Simulation summary

Q: What does DFT-r2SCAN give for SSn₂Te (P4/nmm) (at 3 GPa) (remark: doubtful)?
A: The density of states within about 0.2 eV of the Fermi energy is 0.063 states/eV per atom.

Task: estimate the DFT-PBE result for MnNi₆Pt (P4/mmm).
Answer: density of states within about 0.2 eV of the Fermi energy 1.469 states/eV per atom, spin polarization ratio near the Fermi energy -48.70 % and maximum spin magnetic moment on a single atom 3.321 μB

Task: estimate the RPBE result for antifluorite magnesium plumbide.
Answer: density of states within about 0.2 eV of the Fermi energy 0.084 states/eV per atom

Q: What does DFT (LDA) give for Cl₃In₂Mn₂N₃ (P6̄m2)?
A: The density of states within about 0.2 eV of the Fermi energy is 0.181 states/eV per atom, the spin polarization ratio near the Fermi energy is 70.18 % and the maximum spin magnetic moment on a single atom is 3.899 μB.

Q: What does DFT-PBEsol give for MgNaPt₄ (P6̄)?
A: The density of states within about 0.2 eV of the Fermi energy is 0.503 states/eV per atom.

Q: What does DFT-PBEsol give for Al₄AuPd (R3̄m) (at 7.5 GPa)?
A: The density of states within about 0.2 eV of the Fermi energy is 0.332 states/eV per atom.

Q: What does DFT-r2SCAN give for HfSi₄Ti (F222)?
A: The density of states within about 0.2 eV of the Fermi energy is 0.314 states/eV per atom.

Task: estimate the DFT (LDA) result for KLaZrNbO6 (F-43m) (at 2.5 GPa).
Answer: density of states within about 0.2 eV of the Fermi energy 0.224 states/eV per atom

Task: estimate the RPBE result for HfN₅Nb₂Ti₂ (R3m) (remark: doubtful).
Answer: density of states within about 0.2 eV of the Fermi energy 0.389 states/eV per atom

Q: What does DFT (LDA) give for AgBPb (P63/mmc)?
A: The density of states within about 0.2 eV of the Fermi energy is 0.201 states/eV per atom.

Task: estimate the DFT-PBE result for LaSi₂Zn₂ (Imm2).
Answer: density of states within about 0.2 eV of the Fermi energy 0.277 states/eV per atom

Task: estimate the r2SCAN+D3(BJ) result for AlBNSb (R3m) (on the lattice of AlBNAs).
Answer: density of states within about 0.2 eV of the Fermi energy 0.120 states/eV per atom

Task: estimate the rSCAN result for B₈FeMn (P2/m).
Answer: density of states within about 0.2 eV of the Fermi energy 0.157 states/eV per atom, spin polarization ratio near the Fermi energy -23.26 % and maximum spin magnetic moment on a single atom 0.698 μB

Q: What does DFT-PBE give for tin(II) telluride (Fm3̄m) (on the lattice of GeTe) (remark: doubtful)?
A: The density of states within about 0.2 eV of the Fermi energy is 0.040 states/eV per atom.

Task: estimate the DFT (LDA) result for Al₂RbZn₂ (I4/mmm).
Answer: density of states within about 0.2 eV of the Fermi energy 0.532 states/eV per atom

Task: estimate the DFT-PBE result for L12 InNi₃.
Answer: density of states within about 0.2 eV of the Fermi energy 1.009 states/eV per atom, Fermi velocity averaged over the Fermi surface 2.311 10⁵ m/s, spin polarization ratio near the Fermi energy -53.00 % and maximum spin magnetic moment on a single atom 0.249 μB

Task: estimate the DFT-r2SCAN result for an isolated sheet of MoSe₄Sn (on the lattice of SnMoS4).
Answer: density of states within about 0.2 eV of the Fermi energy 0.337 states/eV per atom

Task: estimate the DFT-r2SCAN result for C₄VZr₃ (Pm3̄m).
Answer: density of states within about 0.2 eV of the Fermi energy 0.323 states/eV per atom

Q: What does PBE+D3(BJ) give for LaInGa (P-6m2) (+0.75% biaxial strain in the (10-10) plane)?
A: The density of states within about 0.2 eV of the Fermi energy is 0.510 states/eV per atom and the Fermi velocity averaged over the Fermi surface is 5.492 10⁵ m/s.

Q: What does LAK give for Lu₂Te₆W (R3̄) (at 1.5 GPa)?
A: The density of states within about 0.2 eV of the Fermi energy is 0.478 states/eV per atom.

Q: What does LDA+U give for CdCoO₂ (R3̄m) (remark: doubtful: the run may have ended in a false, metastable or unconverged electronic or spin state)?
A: The density of states within about 0.2 eV of the Fermi energy is 1.018 states/eV per atom, the Fermi velocity averaged over the Fermi surface is 0.746 10⁵ m/s and the spin polarization ratio near the Fermi energy is -99.60 %.

Task: estimate the r2SCAN+rVV10 result for C₄NbTaTi₂ (Pmmm) (at 16 GPa).
Answer: density of states within about 0.2 eV of the Fermi energy 0.356 states/eV per atom

Task: estimate the SCAN result for W (Im-3m) (-2% biaxial strain in the (001) plane).
Answer: density of states within about 0.2 eV of the Fermi energy 0.420 states/eV per atom and Fermi velocity averaged over the Fermi surface 8.963 10⁵ m/s

Q: What does DFT-PBEsol give for Al₂CuNi (P4/mmm) (+1.2% biaxial strain in the (001) plane)?
A: The density of states within about 0.2 eV of the Fermi energy is 0.250 states/eV per atom, the Fermi velocity averaged over the Fermi surface is 8.695 10⁵ m/s and the energy relative to the unstrained structure is 1.454 meV/atom.